Calculated properties

Ta2Cd (Fmmm, No. 69) by PET-MAD-S 1.6 (machine-learned potential) → lowest optical phonon at the zone centre (negative if imaginary) 64.94 cm⁻¹